{"formula": "mercury(II) telluride (HgTe)", "sg": "P3221, #154", "case": "substitutional Sc impurity at the Hg site, 1 out of 12", "xc": "HSE", "calculated gap between filled and empty levels [eV]": 0.000}
{"formula": "Cd2SnS2Se", "sg": "P3m1, #156", "case": "neutral vacant Sn site, 24 atoms/cell", "xc": "rev-vdW-DF2", "calculated gap between filled and empty levels [eV]": 0.000}
{"formula": "zinc monoselenide (ZnSe)", "case": "substitutional C impurity at the Se site, doped with 6.25% carbon", "xc": "DD-r²SCANH", "calculated gap between filled and empty levels [eV]": 0.000}
{"formula": "SrCoAsO6", "sg": "P312, #149", "case": "neutral interstitial Co, 27 atoms/cell", "xc": "GGA-PBEsol", "calculated gap between filled and empty levels [eV]": 0.000}